DFT results

cubic Y2O3 [Ia-3, cubic], pair made of substitutional N on the O site and substitutional Ca on the Y site (NO–CaY), charge +2, spin 1, on the Y site with 6 O at a mean 2.28 Å, about C1 symmetry, nucleus: Ca with 5 O at 2.22 to 2.39 Å and 1 N at 2.45 Å, part of the defect, 2.45 Å from the atom with the most spin by r2SCAN on HSE06 geometries -> quadrupole coupling constant e²qQ/h of ⁴³Ca -6.01 MHz, Voronoi spin population of the atom 0.022 electrons